* an As dangling bond (backed by one Al, one Ga and one In) near the interface of Al2O3 on As-terminated In0.5Ga0.5As(001), 1.0 Å into the In0.5Ga0.5As from interface 2, the lower As-terminated (001) face of In0.5Ga0.5As against Al2O3, total charge 0, reaction: As-H + NH3 → As-NH2 + H2: HISS (remark: one path at one site in one model; an end point may not be fully relaxed; more than one step, with one saddle converged; the path dips below its end; not checked against measurements) reverse energy barrier 0.76 eV
* O-vacancy defect near the HfO$_{2}$(100) (orthorhombic)/SiO$_{2}$ (amorphous) interface, 3.0 Å into the orthorhombic HfO2 from interface 1, total charge 0, reaction: among the atoms of the O vacancy + H2, a step that breaks Hf-H and forms Hf-H and Hf-H: hybrid DFT (HSE06) (remark: one path at one site in one model; a more direct path may be much lower; a doubtful saddle; no saddle lies above both ends; not checked against measurements) reverse energy barrier 0.58 eV
* O vacancy in the vicinity of the a-InGaZnO$_{4}$/a-SiO$_{2}$ interface, 0.8 Å into the amorphous InGaZnO4 from interface 1, total charge +2, reaction: among the atoms of H in the O vacancy + H on a nearby anion, a step that breaks Zn-O, Zn-O, O-H and Si-H and forms Ga-O, Zn-O, Zn-O, O-H and Si-H: HISS (remark: one path at one site in one model; a more direct path may be much lower; may include a change elsewhere in the stack; only one step of a longer route, starting from an intermediate; not checked against measurements) reverse energy barrier 1.04 eV
* otherwise clean GaN(10-10), strained by −1.5% in its plane, reaction NH3(g) + CH3* → NH2* + CH4(g) (exchange with a surface group; the molecule's H atom bonds to the surface group's C atom, and the rest of the molecule stays on the surface) at a surface Ga atom, a neighbouring N bears H, 1.28 nm² cell: r²SCAN+rVV10 (remark: not checked against measurements; a higher saddle may lie on the way; the barrier may be largely the molecule's release from another site; the saddle covers only a later part of the step; the saddle covers only part of the step) reverse barrier height with respect to the products in their adsorbed state 0.54 eV